First-principles data

half-Heusler NiMnSb (F-43m), (110) surface, 6.2 Å film by DFT-r2SCAN → density of states within about 0.2 eV of the Fermi energy 0.295 states/eV per atom, degree of spin polarisation around E_F 50.63 %, maximum site-projected spin moment 4.034 μB
LaYTaNbO8 (C2) by MACE-MPA-0 (machine-learned potential) → isotropic shear modulus μ (Hill approximation) 56.40 GPa, modulus of elasticity (Hill average) 147.9 GPa, ω_max(Γ) of the simulation cell 770.9 1/cm, ΔE_mix vs. C2 LaYNb2O8 and C2 LaYTa2O8 1.449 meV/atom, Voigt-Reuss-Hill Poisson ratio ν_VRH 0.311, isotropic aggregate V_P 5.634 km s⁻¹